Calculated properties

adsorbate-free Cu(111), C atom (in CO; bonded to O, and to 3 Cu of the surface) of the adsorbed product of the step CCTBA → CO* + C11H10Co2O5* (CCTBA dissociates at its Co-C bond), adsorption density 1.14 nm⁻² | r2SCAN ΔSCF on r2SCAN+rVV10 geometries (remark: its lab check passed, but had no case like this; the product may have lower forms) | binding energy of the C 1s photoemission line (zero at the Fermi level, calibrated using one measured line) 285.62 eV
adsorbate-free Co(0001), C atom (bonded to H, 2 C and Pt) of intact adsorbed Pt(MeCp)Me3, adsorption density 1.19 nm⁻² | RPBE ΔSCF on r2SCAN+rVV10 geometries (remark: its lab check passed, but had no case like this; at best metastable, as a reacted form is lower) | binding energy of the C 1s photoemission line (zero at the Fermi level, calibrated using one measured line) 284.78 eV
clean m-HfO2(001), C atom (bonded to 3 H and C; one of 2 alike) of intact adsorbed AlMe2(OiPr), adsorption density 0.95 nm⁻² | PBEsol ΔSCF on r2SCAN+rVV10 geometries (remark: its lab check passed, but had no case like this; the surface is metastable, as it has a lower form; at best metastable, as a reacted form is lower; a bond of the surface opens) | C 1s core-level binding energy (CLBE, from the surface's pre-adsorption vacuum level, aligned to one measured peak) 290.11 eV
am-SiO2 with a surface concentration of 4.1 Si-CH3 moieties per nm², C atom (bonded to 3 H and C; one of 4 alike) of intact adsorbed Hf(OEt)4, adsorption density 0.34 nm⁻² | PBEsol ΔSCF on r2SCAN+rVV10 geometries (remark: its lab check passed, but had no case like this; one small patch, and a learned potential made the glass) | C 1s core-level binding energy (CLBE, from the surface's pre-adsorption vacuum level, aligned to one measured peak) 289.40 eV
bare (0001) face of beta-Si3N4, C atom (in C2H5; bonded to 2 H and C, and to Si of the surface; one of 2 alike) of reacted GaEt3 (split into C2H5Ga (on N) and 2 × C2H5 (on Si)), adsorption density 0.67 nm⁻² | HSE06 ΔSCF on r2SCAN+rVV10 geometries (remark: its lab check passed, but had no case like this; the surface is metastable, as it has a lower form; other products may be lower) | C 1s core-level binding energy (CLBE, from the surface's pre-adsorption vacuum level, aligned to one measured peak) 289.15 eV
hydroxylated wurtzite ZnO(0001), with 5.6 bridging OH per nm², C atom (in C2H3O2; bonded to 3 H and C) of the adsorbed product of the step OH* + AcOH → OAc* + H2O, coverage 0.92 per nm² | HSE06 ΔSCF on r2SCAN+rVV10 geometries (remark: the slab has an unscreened polarization field; the slab's own field lowers the top's lines by roughly 0.2 eV against the substrate's; the product may have lower forms) | C 1s core-level binding energy (CLBE, from the surface's pre-adsorption vacuum level, aligned to one measured peak) 288.85 eV
hydroxylated rutile SnO2(110), with 4.7 terminal OH and 4.7 bridging OH per nm², C atom (in C2H5O; bonded to 3 H and C) of the adsorbed product of the step OH* + EtOH → OEt* + H2O, coverage 0.78 per nm² | HSE06 ΔSCF on r2SCAN+rVV10 geometries (remark: its lab check passed, but had no case like this; the product may have lower forms) | C 1s core-level binding energy (CLBE, from the surface's pre-adsorption vacuum level, aligned to one measured peak) 289.83 eV
adsorbate-free Ni(111), C atom (in CO; bonded to O, and to 3 Ni of the surface) of reacted Mo(CO)6 (split into C5MoO5 (on Ni) and CO (on Ni)), adsorption density 1.20 nm⁻² | RPBE ΔSCF on r2SCAN+rVV10 geometries (remark: its lab check passed, but had no case like this; other products may be lower) | binding energy of the C 1s photoemission line (zero at the Fermi level, calibrated using one measured line) 285.20 eV
bare cubic TaN(100), distorted, C atom (bonded to 3 H and N; one of 6 alike) of intact adsorbed ZrCp(NMe2)3, coverage 0.65 per nm² | PBEsol ΔSCF on r2SCAN+rVV10 geometries (remark: its lab check passed, but had no case like this; the thin slab distorts; the surface is metastable, as it has a lower form; the slab is probably too thin, so it may be 0.4 eV off) | binding energy of the C 1s photoemission line (zero at the Fermi level, calibrated using one measured line) 285.92 eV
0.5 ML O(3-fold hollow)/Mo(110)-(2×1), C atom (bonded to H, 2 C and Hf; one of 10 alike) of intact adsorbed HfCp2Cl2, adsorption density 0.89 nm⁻² | PBEsol ΔSCF on r2SCAN+rVV10 geometries (remark: its lab check passed, but had no case like this; the hole is probably overscreened in this small cell) | binding energy of the C 1s photoemission line (zero at the Fermi level, calibrated using one measured line) 285.22 eV
bare C54-TiSi2(001), C atom (bonded to 3 H and F) of intact adsorbed CH3F, coverage 0.64 per nm² | RPBE ΔSCF on r2SCAN+rVV10 geometries (remark: its lab check passed, but had no case like this; the thin slab distorts; the surface is metastable, as it has a lower form) | binding energy of the C 1s photoemission line (zero at the Fermi level, calibrated using one measured line) 287.37 eV
clean Ge(100)-p(2×2) surface with asymmetric dimers, C atom (bonded to 3 H and C; one of 2 alike) of intact adsorbed Ru(EtCp)2, adsorption density 0.78 nm⁻² | r2SCAN ΔSCF on r2SCAN+rVV10 geometries (remark: its lab check passed, but had no case like this; partly dissociated, with a bond stretched by over 18%) | C 1s core-level binding energy (CLBE, from the surface's pre-adsorption vacuum level, aligned to one measured peak) 289.99 eV
bare Cu2O (111) substrate, C atom (in CH3AlCl; bonded to 3 H and Al) of reacted AlMe2Cl (split into CH3AlCl (on Cu and O) and CH3O (with O from the slab, with no bond to the surface)), adsorption density 0.81 nm⁻² | HSE06 ΔSCF on r2SCAN+rVV10 geometries (remark: its lab check passed, but had no case like this; another termination may be more stable; the surface is metastable, as it has a lower form; other products may be lower) | C 1s core-level binding energy (CLBE, from the surface's pre-adsorption vacuum level, aligned to one measured peak) 289.14 eV
hydroxylated α-Al2O3(0001) (15.3 bridging OH/nm²), C atom (bonded to 3 H and C; one of 6 alike) of intact adsorbed Al(iBu)3, adsorption density 0.73 nm⁻² | PBEsol ΔSCF on r2SCAN+rVV10 geometries (remark: its lab check passed, but had no case like this) | C 1s core-level binding energy (CLBE, from the surface's pre-adsorption vacuum level, aligned to one measured peak) 288.66 eV
bare CoSi2(111), ending in a Si-Co-Si trilayer, C atom (bonded to 3 H and N) of intact adsorbed HNEtMe, coverage 0.91 per nm² | RPBE ΔSCF on r2SCAN+rVV10 geometries (remark: its lab check passed, but had no case like this) | binding energy of the C 1s photoemission line (zero at the Fermi level, calibrated using one measured line) 286.02 eV
Cl-terminated Si0.5Ge0.5(100)-(2×1) (one Cl per dimer atom), C atom (in CH3; bonded to 3 H, and to Ge of the surface) of reacted AlMe2(OiPr) (split into C4H10AlClO (with Cl from the slab, with no bond to the surface) and CH3 (on Ge)), adsorption density 0.82 nm⁻² | HSE06 ΔSCF on r2SCAN+rVV10 geometries (remark: its lab check passed, but had no case like this; one random arrangement of the alloy; other products may be lower) | C 1s core-level binding energy (CLBE, from the surface's pre-adsorption vacuum level, aligned to one measured peak) 289.56 eV
bare Ir(111), C atom (bonded to 2 H, N and C; one of 4 alike) of intact adsorbed Hf(NEtMe)4, coverage 0.63 per nm² | PBEsol ΔSCF on r2SCAN+rVV10 geometries (remark: its lab check passed, but had no case like this; a charge-transfer final state, so the main line may lie higher) | binding energy of the C 1s photoemission line (zero at the Fermi level, calibrated using one measured line) 285.53 eV
bare GaN(10-10), C atom (bonded to H and 2 C, and to Ga of the surface; one of 2 alike) of intact adsorbed MgCp2, coverage 1.01 per nm² | r2SCAN ΔSCF on r2SCAN+rVV10 geometries (remark: its lab check passed, but had no case like this; partly dissociated, with a bond stretched by over 18%) | C 1s core-level binding energy (CLBE, from the surface's pre-adsorption vacuum level, aligned to one measured peak) 289.34 eV
(2×2) adatom and rest-atom reconstruction of bare Si(111), C atom (bonded to H, C and N; one of 2 alike) of intact adsorbed pyridine, adsorption density 0.65 nm⁻² | r2SCAN ΔSCF on r2SCAN+rVV10 geometries (remark: the real surface's full reconstruction is left out; less sure, as electrons probably drifted into a level that the hole pulls down) | C 1s core-level binding energy (CLBE, from the surface's pre-adsorption vacuum level, aligned to one measured peak) 289.64 eV
hydroxylated (-111) surface of monoclinic ZrO2 with 4.5 bridging OH groups per nm², C atom (bonded to 2 H and 2 C; one of 2 alike) of intact adsorbed BuOH, adsorption density 0.75 nm⁻² | PBEsol ΔSCF on r2SCAN+rVV10 geometries (remark: its lab check passed, but had no case like this; a bond of the surface opens) | C 1s core-level binding energy (CLBE, from the surface's pre-adsorption vacuum level, aligned to one measured peak) 289.97 eV
bare Ru(0001), C atom (bonded to 2 C and 2 Co) of intact adsorbed dicobalt hexacarbonyl tert-butylacetylene, coverage 0.63 per nm² | r2SCAN ΔSCF on r2SCAN+rVV10 geometries (remark: its lab check passed, but had no case like this; partly dissociated, with a bond stretched by over 18%) | binding energy of the C 1s photoemission line (zero at the Fermi level, calibrated using one measured line) 283.22 eV
a-InGaZnO4 (6.9 OH/nm²), C atom (in C6H16HfN2; bonded to 3 H and C; 0.6 Å below the adsorbate-free surface's top heavy atom) of the adsorbed product of the step O-H* + O-Hf(NEtMe)3* → (O)2Hf(NEtMe)2* + HNEtMe (earlier: Hf(NEtMe)4 binds at O-H and loses NEtMe as HNEtMe), adsorption density 0.86 nm⁻² | HSE06 ΔSCF on r2SCAN+rVV10 geometries (remark: its lab check passed, but had no case like this; one small patch, and a learned potential made the glass; the surface is metastable, as it has a lower form; the product may have lower forms) | C 1s core-level binding energy (CLBE, from the surface's pre-adsorption vacuum level, aligned to one measured peak) 289.67 eV
bare GaAs (110) substrate, C atom (bonded to F and 2 C; one of 2 alike) of intact adsorbed hexafluorobutadiene, adsorption density 0.74 nm⁻² | HSE06 ΔSCF on r2SCAN+rVV10 geometries (remark: its lab check passed, but had no case like this; less sure, as electrons probably drifted into a level that the hole pulls down) | C 1s core-level binding energy (CLBE, from the surface's pre-adsorption vacuum level, aligned to one measured peak) 291.98 eV
bare Al(111), C atom (in C2H5; bonded to 2 H and C, and to Al of the surface; one of 2 alike) of the adsorbed product of the step ZnEt* → Zn* + Et* (earlier: ZnEt2 dissociates at its bond to Et), coverage 0.91 per nm² | r2SCAN ΔSCF on r2SCAN+rVV10 geometries (remark: its lab check passed, but had no case like this; the product may have lower forms) | binding energy of the C 1s photoemission line (zero at the Fermi level, calibrated using one measured line) 283.23 eV